The band of the umbrella of CH3 bonded to Si (3 modes per cell) at the reacting site before the step O-SiMe3* + HfCl4 → O-HfCl3* + SiMe3Cl (earlier: SiMe3(NMe2) binds at O-H and loses NMe2 as HNMe2) on (101)-oriented alpha-cristobalite SiO2 with 4.9 Q3 Si-OH surface sites per nm² (supercell cross-section 1.6 nm²) was studied in DFT-PBEsol (remark: not checked against measurements), where its integrated IR absorption intensity per cell, polarised along the surface normal equals 20 km/mol.
A silver-on-indium substitution in cubic indium sesquioxide (charge +1, spin 1/2, on the In site with 6 O at a mean 2.18 Å, about Ci symmetry, nucleus: O with 3 In at 2.14 to 2.20 Å and 1 Ag at 2.24 Å, 2.24 Å from the atom with the most spin, mean of 2 alike) was studied in DD-PBE0 on HSE06 geometries, where its ¹⁷O isotropic hyperfine coupling constant equals -55.3 MHz, its A_dip(¹⁷O) (A∥ = A_iso + 2A_dip) equals -41.4 MHz, its ¹⁷O quadrupolar coupling constant CQ equals -3.64 MHz and its Voronoi atomic spin population ρ equals 0.257 electrons.
interfacial diffusion of Au at the Ir(111)/α-quartz SiO2(0001) coincidence interface with O termination (commensurate 13:4 interface supercell, rotated 13.9°, SiO2 strained -0.4%/-0.4%) was studied in RPBE (remark: the same calculation in r2SCAN missed its lab check; an idealized interface), where its energy of the segregated solute minus that at its most stable site in bulk Ir equals -1.54 eV.
Within DFT-r2SCAN, diffusion of the pair of substitutional Cl and a vacancy on Ru sites along the Σ7 (321)[-111] symmetric tilt grain boundary in CsCl-type RuAl (remark: not checked against measurements) is found to have a migration barrier along [-111] of 2.91 eV, a migration barrier along [1-45] of 2.91 eV, a lowest-direction migration energy relative to bulk of 0.62 eV and a migration barrier in the easiest direction minus the bulk's, plus the segregation energy of -1.72 eV.
The tellurium–vacancy complex (Te_P–Vac_P) in cubic gallium monophosphide (lowest-energy structure taken separately for each charge) was studied in DFT-r2SCAN (remark: not checked against measurements), where its algebraically smallest eigenvalue of Pij, the elastic dipole tensor, in the 0 charge state (positive if the crystal expands) equals -8.3 eV, its second-largest principal component of the elastic dipole tensor for charge state 0 (positive if the defect expands the lattice) equals -6.4 eV and its elastic dipole tensor, max. principal value (q = 0, > 0 for expansion) equals 7.8 eV.
Within DFT-HSE06, H at an interstitial site in amorphous In-Ge oxide (In:Ge = 5:1 at. ratio) (mean of the values at the individual sites) (remark: a learned potential made the glass; not checked against measurements; only 5 of 18 sites gave a value; in r2SCAN it would probably ionise first at some sites) is found to have an Ea,min of the single hop from H on metal to hydroxyl, q = -1 of 0.63 eV.
Within rev-vdW-DF2 on r²SCAN+rVV10 geometries, 1T-TiS2 monolayer, free-standing, with one top-side S point vacancy and one Zr atom (remark: not checked against measurements; the atom pulls one of the sheet's from its place; a trap on the path costs more to leave; from below, a trap on the path costs more to leave; assumes that the spin changes freely) is found to have a penetration barrier from above, relative to the landing site of 0.68 eV and an out-of-plane diffusion barrier across the sheet from the bottom side, from the landing site of 0.73 eV.
O_i close to the Si(001)–Si2N2O boundary (depth of 4.4 Å in amorphous Si2N2O from interface 1, 2 Si neighbor(s) in charge state 0, 3 Si neighbor(s) in charge state -2) was studied in DFT-r2SCAN (remark: one site in one model; one charge is only metastable; includes a wider rearrangement of the stack; not converged with the cell's size; the same calculation in HSE06 missed its lab check), where its E(0/-2) − EV, with EV of Si equals 1.21 eV.
the reaction AlCl3* → AlCl2* + Cl* on Al-terminated Al3Ti(110) precovered with 3.6 CH3CH(CH3)O per nm² (1.4 nm² cell) was studied in rev-vdW-DF2 (remark: this method missed its lab check on clean surfaces' barriers; the layer rearranges into a higher form than its reference, and a lower one may exist; no saddle was found on the path), where its highest energy on the proposed pathway, relative to the vapour-phase reactant equals -1.79 eV and its peak energy shift ΔE_peak vs. the clean surface (proposed path, gas-referenced energies) equals 0.03 eV.
The carbon–carbon complex (C_Si–C_Si) in β-trisilicon tetranitride (total magnetization (μB): 1 for q = +1, 0 for q = 0, metastable minimum for q = +1) was studied in HISS (remark: the pair isn't bound at some charges; such barriers missed their lab check, and real ones can be far lower), where its classical hole capture barrier at charge 0 from the configuration coordinate diagram equals 0.02 eV and its Marcus barrier for valence-band hole capture by the 0 charge state equals 0.02 eV.
Within RPBE at r²SCAN's lattice, P on Si's site next to a vacancy of Si in ZrSiO4 [I41/amd] (charge -3, Cs symmetry) is found to have a mean separation of the defect's phosphorus atom from 4 neighbouring oxygen atoms of 1.546 Å.
Within HSE06 on r²SCAN geometries, an O atom (bonded to 1 In and 2 Ga; 2.43 Å from the defect) at an O vacancy holding one H (charge +1; as H on metal; the missing O was bonded to 1 In and 3 Ga; nearest metals Ga at 1.9 Å, Ga at 1.9 Å, Ga at 2.2 Å, In at 2.3 Å and Ga at 3.4 Å) in indium gallium oxide (amorphous, 1 In per 2 Ga) (remark: such values missed their lab check; a learned potential made the glass) is found to have a ¹⁷O NMR quadrupolar coupling parameter C_Q of 5.73 MHz.
Within RPBE on r²SCAN geometries, vacancy-mediated palladium diffusion in tantalum(III) nitride [P-62m, hexagonal] (Ta-substitutional, in a pair with V_Ta, rich limits at Δμi = 0 or zero vacancy formation energy, whichever is reached first, without other compounds) (remark: the same calculation in r2SCAN missed its lab check; may not be converged with the cell's size; diffusion in real samples may be far faster) is found to have a Ta-rich activation energy for diffusion via equilibrium vacancies of 5.63 eV and a N-rich activation energy for diffusion via equilibrium vacancies of 3.67 eV.
Within LAK on r²SCAN geometries, an O atom (bonded to 2 In and 1 Ga; to 2 In and 2 Ga without the defect; 2.58 Å from the defect) at an O vacancy with one H 3.2 Å away (charge -1; as H on metal; the missing O was bonded to 1 In, 1 Ga and 2 Zn; the metals nearest to the vacant site are Ga at 1.5 Å, In at 1.9 Å, Zn at 2.2 Å, In at 3.0 Å and In at 3.6 Å) in amorphous 2:1:2 indium-gallium-zinc oxide (remark: such values missed their lab check; a learned potential made the glass; metals trap two of the electrons, and in HSE06 such forms are almost never as stable as charge +1) is found to have a ¹⁷O NMR quadrupolar coupling parameter C_Q of 4.03 MHz.
Within binary-encounter-Bethe (BEB) theory on G0W0 levels//ωB97X-D3(BJ), gaseous i-C4H10 (name: isobutane) (remark: not checked against measurements) is found to have a peak position of the electron-impact ionization cross section of 73 eV.
Within DFT-r2SCAN, the V_O+H complex in a-InSbO with In:Sb = 5:1 (charge state +1, H bonded to Sb (1.79 Å) and In (2.17 Å), closest O 2.43 Å away from H) (remark: a learned potential made the glass; this method's wavenumbers just missed their lab check) is found to have a highest harmonic vibrational frequency of H of 1536 cm^-1 and a QTAIM charge of H of -0.40 e.
Within DFT-PBEsol, gold cluster (n = 5) on a monolayer MoTe2 support (without surface reaction) (remark: the same calculation in r2SCAN+rVV10 missed its lab check; the program warned about an electronic state; the flat form isn't level) is found to have an energy of the heaped or upright form relative to the flat-lying form of 0.12 eV.
Within rev-vdW-DF2, the reaction MoCp(CO)2(NO)* + H* → Mo(CO)2(NO)* + CpH* on Mo(111) (remark: this method puts whole depositions too far uphill; an adsorbate's ring lies on the surface, and has nearly left its metal) is found to have a surface reaction energy ΔE, each adsorbate in its own cell of 0.46 eV.
Within rev-vdW-DF2 on r²SCAN+rVV10 geometries, one Ar atom + pristine 1L-WSe2 (1H phase, no substrate) (remark: r2SCAN+rVV10 missed its lab check on the few such cases measured) is found to have a physisorption energy (negative if bound) of -0.108 eV.
Within r²SCAN+rVV10, a hexagonal wurtzite Al0.67Sc0.33N(0001) slab between the Ti-terminated (111) surfaces of two TiN electrodes shorted together (8 cation planes thick, ordered alloy with zigzag chains of the rarer cation, rock-salt TiN strained to fit the film, single domain, with Al in place of the metal of the electrode's first plane at its top interface, polarized away from the top interface) (remark: not checked against measurements) is found to have a bulk ⟨Δz⟩ (mean out-of-plane polar cation–anion offset) of 0.50 Å.
Vacancy-mediated platinum diffusion in molybdenum monocarbide [P-6m2, hexagonal] (C-substitutional, in a pair with V_C, rich limits at Δμi = 0 or zero vacancy formation energy, whichever is reached first, without other compounds) was studied in DFT-r2SCAN (remark: this method missed its lab check; an upper bound; diffusion in real samples may be far faster), where its Mo-rich activation energy for diffusion via equilibrium vacancies equals 3.90 eV and its C-rich activation energy for diffusion via equilibrium vacancies equals 4.33 eV.
A germanium vacancy defect in alpha-quartz germanium oxide [P3121, trigonal] (total magnetization (μB): 1 for q = -1, 0 for q = -2, metastable minimum for q = -1) was studied in HSE06 + one-dimensional multiphonon theory (remark: one charge is never the lowest (negative U); the carrier changes its orbital on the way; one vibration describes it poorly; such values missed their lab check badly, and real capture can be far faster), where its direct non-radiative multiphonon capture cross-section for electrons at 300 K, defect initially in charge state -1 equals 2.7e-21 cm², its direct non-radiative multiphonon capture cross-section for electrons at 150 K, defect initially in charge state -1 equals 1.2e-22 cm², its direct non-radiative multiphonon capture cross-section for electrons at 450 K, defect initially in charge state -1 equals 1.5e-20 cm², its Cn (300 K, direct multiphonon capture, defect charge q = -1 before capture) equals 4.9e-14 cm³/s and its activation energy of the electron capture cross-section near 300 K, charge state -1 equals 0.11 eV.
A substitutional rhodium atom in diamond-cubic germanium (lowest-energy structure taken separately for each charge) was studied in DFT-r2SCAN (remark: the spin is unsure), where its (-/0) thermodynamic transition level above the valence band edge equals 0.40 eV, its dε(0/-1)/dP, referenced to the VBM equals -3 meV/GPa and its d[EC − ε(0/-1)]/dP equals 49 meV/GPa.
An O atom (bonded to 3 Hf at 2.02 to 2.35 Å; 1.8 Å from the defect's centre; 4.9 Å into the amorphous HfO2 from the SiO2/HfO2 interface nearest the channel's lower face) at an O vacancy (charge +2; 4.5 Å into the amorphous HfO2 from the SiO2/HfO2 interface nearest the channel's upper face) in a stack of film of HfO2 on SiO2-covered Si(001) was studied in PBEsol ΔSCF on HSE06 geometries (remark: atoms' shifts narrowly missed their lab check; one small model of the interface; includes a wider rearrangement of the stack; a final state kept from drawing electrons into an empty level; without the defect, a final state kept from drawing electrons into an empty level), where its O 1s BE shift vs. the same atom without the defect equals 0.07 eV, its O 1s binding-energy shift excluding final-state screening, vs. the same atom with no defect equals 0.02 eV and its final-state contribution to the O 1s core-level shift relative to the same atom without the defect equals 0.05 eV.